1. α-platinic oxide (space group No. 186), N on the O site, 2b site (1/3, 2/3, 0.39): r2SCAN+rVV10 with HSE06 band edges no. of unpaired electrons for defect charge +1 0.00, no. of unpaired electrons for defect charge 0 1, no. of unpaired electrons for defect charge -1 0.00
2. bixbyite indium sesquioxide (space group No. 206), Hf–Mg defect pair (Hf_In–Mg_In): HSE06 hybrid DFT (remark: the host may rearrange around Mg_In(+1)) binding energy of the complex for Fermi level at the host's own trapped hole's level (energy released on pairing) -0.12 eV
3. monoclinic intermetallic MgAu4Al (space group No. 12), (001)-oriented surface, top layer a half layer of Al, then Au: r2SCAN meta-GGA average surface stress (fxx + fyy)/2 (positive in tension) 1.1 N/m
4. monoclinic lutetium tungsten oxide (Lu2WO6) (space group No. 13), vacancy on the O sublattice, on the 4g position, fractional coordinates 0.35, 0.03, 0.07: r2SCAN with HSE06 band edges (remark: further charges may be stable) no-phonon line energy for hole trapping by the defect in charge state +1 3.55 eV, Franck–Condon shift for hole capture at charge +1 1.53 eV, Eem (radiative h⁺ capture, initial charge +1) 2.01 eV, photoluminescence linewidth at 300 K for recombination of a valence-band hole with the defect in charge state +1 0.75 eV
5. trigonal strontium bismuth oxide (SrBi2O6) (space group No. 162), vacancy on the O sublattice: r2SCAN with HSE06 band edges no. of unpaired electrons for defect charge +2 0.00, no. of unpaired electrons for defect charge +1 1, no. of unpaired electrons for defect charge 0 0.00
6. tetragonal copper magnesium tin selenide (Cu2MgSnSe4) (space group No. 82), Al on the Mg site: DD-RSH-CAM (1+/0) CTL above the VBM 1.34 eV, donor ionization energy (1+/0) 0.01 eV
7. cubic Cu3AsS4 (space group No. 215), isolated La solute atom: r2SCAN meta-GGA (remark: it replaces As) solution energy at the solubility limit 1.30 eV, volume change of the host lattice 19.9 Å³ per solute atom
8. tetragonal intermetallic BaNiZn (space group No. 129): r2SCAN+rVV10 NN Ni–Zn separation 2.43 Å, NN Ba–Ni separation 3.22 Å
9. monoclinic barium silver scandium telluride (BaAgScTe3) (space group No. 11), (10-1)-oriented surface, top layer Ba, then Te, from the bulk band edges: r2SCAN+rVV10 CBM depth below vacuum 2.24 eV
10. gallium monoarsenide (GaAs), Ru hopping between interstitial positions, q = +2: HSE06 hybrid DFT (remark: At the highest saddle the closed shell isn't the lowest electronic state; If the spin changes on the way, to 2 unpaired electrons, the barrier in r2SCAN in the smaller cell could be as low as 1.29 eV; If the spin changes on the way, to 4 unpaired electrons, the barrier in r2SCAN in the smaller cell could be as low as 1.36 eV) migration barrier for 3D diffusion 1.74 eV
11. orthorhombic barium metaniobate (BaNb2O6) (space group No. 55), (010)-oriented surface, top layer a half layer of Ba, then O: r2SCAN meta-GGA theoretical forbidden gap width at the crystal surface 3.09 eV
12. wurtzite CdS (space group P63mc), Cd migration by the interstitial mechanism, charge: 2, path: the easiest: r2SCAN+rVV10 on a learned potential's paths migration energy barrier 0.47 eV
13. SnS2 (space group Fd-3m), interstitial Sn: HSE06 hybrid DFT (4+/2+) CTL above the VBM 0.83 eV, (4+/2+) CTL below the CBM 1.24 eV
14. zinc blende boron nitride, C–vacancy defect pair (C_B–V_N): r2SCAN meta-GGA (remark: C_B–v_N can rearrange into a lower defect; at or just beyond a band edge in HSE06) (3+/2+) CTL above the VBM -0.68 eV
15. zinc monoselenide (ZnSe), Cu on the Zn site: HSE06 hybrid DFT (remark: further charges may be stable) full width at half maximum of the emission band at 300 K for electron capture at charge 0 0.24 eV
16. MgO, C migration by the interstitial mechanism, rock-salt, charge +4: RPA+ on HSE06's orbitals (remark: this method missed its lab check) activation energy for 3D migration 2.67 eV
17. monoclinic indium gallium zinc oxide (InGaZnO4) (space group No. 10), Al–Sn defect pair (Al_Ga–Sn_In), ordered alloy: HSE06 hybrid DFT binding energy of the complex for Al_Ga^{0} + Sn_In^{1+} → (Al_Ga-Sn_In)^{1+} (energy released on pairing) 0.01 eV
18. ZrRhSi (space group Pnma), (100) surface, ending in Zr over Rh: r2SCAN meta-GGA average surface stress (fxx + fyy)/2 (positive in tension) -0.9 N/m
19. monoclinic lithium rhenium oxide (Li5ReO6) (space group No. 12), W on the Re site: r2SCAN with HSE06 band edges zero-phonon transition energy for electron capture by the q = 0 defect 2.42 eV, relaxation energy for electron capture in charge state 0 1.31 eV, average phonon energy ⟨ħω⟩ for electron trapping at a defect of charge 0 59 meV, Huang–Rhys factor (lower bound) for electron capture in the 0 charge state 22.3, classical NMP barrier (e⁻ capture, initial charge state 0) 0.23 eV, photoluminescence peak energy for radiative recombination of a conduction-band electron with the defect in charge state 0 1.11 eV
20. tetragonal platinum indium phosphide (Pt5InP) (space group No. 123): r2SCAN meta-GGA mean atomic volume 15.8 Å³/atom
21. TiZrS (space group No. 58), substitutionally disordered alloy: r2SCAN meta-GGA E_f -1.19 eV atom⁻¹
22. cubic LuGG (Lu3Ga5O12) (space group No. 230): r2SCAN meta-GGA energy above the convex hull 0.0 meV/atom, E_coh per atom 5.85 eV atom⁻¹, crystal density 7.85 g cm⁻³
23. monoclinic Li4SeO5 (space group No. 15), vacancy on the Li sublattice, site (0.11, 0.17, 0.44), multiplicity 8, Wyckoff letter f: r2SCAN with HSE06 band edges (remark: further charges may be stable) zero-phonon transition energy for electron capture by the q = 0 defect 2.96 eV, relaxation energy for electron capture in charge state 0 1.46 eV, average phonon energy ⟨ħω⟩ for electron trapping at a defect of charge 0 69 meV, Huang–Rhys factor (lower bound) for electron capture in the 0 charge state 21.2, classical NMP barrier (e⁻ capture, initial charge state 0) 0.39 eV, photoluminescence peak energy for radiative recombination of a conduction-band electron with the defect in charge state 0 1.51 eV
24. Ba3Ir(CN)3 (space group P63/m), interstitial H, in the growth that favours it most: r2SCAN with HSE06 band edges midgap formation energy 0.64 eV
25. brannerite-type zinc metavanadate, vacancy on the vanadium sublattice: r2SCAN with HSE06 band edges (remark: further charges may be stable) no. of unpaired electrons for defect charge +1 0.00, no. of unpaired electrons for defect charge 0 1, no. of unpaired electrons for defect charge -1 2, no. of unpaired electrons for defect charge -5 0.00
26. hexagonal lutetium copper silicide (LuCuSi) (space group No. 194), (0001)-oriented surface, top layer CuSi, then Lu: r2SCAN meta-GGA E_vac − EF 4.97 eV
27. tetragonal Hf3SiO8 (space group No. 121), (101)-oriented surface, top layer O, then Hf and O, from the bulk band edges: HSE06 hybrid DFT IP 7.64 eV
28. cubic zinc rhodium selenide (ZnRh2Se4) (space group No. 227), Al on the Zn site, at the defect's most favorable μ limit: r2SCAN with HSE06 band edges energy of formation for net charge +1 with the electron chemical potential at the VBM -0.23 eV, energy of formation for net charge 0 with the electron chemical potential at the VBM 0.88 eV, energy of formation for net charge -1 with the electron chemical potential at the VBM 2.33 eV
29. hexagonal intermetallic Zr6SnBi2 (space group No. 189), (0001)-oriented surface, top layer Zr3Sn, then Zr3Bi2 and, on the other side, top layer Zr3Bi2, then Zr3Sn: r2SCAN meta-GGA average surface energy 1.55 J/m^2, azimuthally averaged mean surface stress (tensile > 0) 1.3 N/m
30. hcp elemental iron, (0001)-oriented surface, top layer Fe, then Fe: r2SCAN meta-GGA average surface stress (fxx + fyy)/2 (positive in tension) 0.6 N/m
31. trigonal PbAs2O6 (space group No. 162), Mn on the As site: r2SCAN with HSE06 band edges (remark: further charges may be stable) (1−/2−) CTL above the VBM 3.03 eV, (1−/2−) CTL below the CBM 0.83 eV
32. orthorhombic strontium tin oxide (space group No. 62), (010)-oriented surface, top layer SrO, then O, from the bulk band edges: HSE06 hybrid DFT CBM depth below vacuum 1.63 eV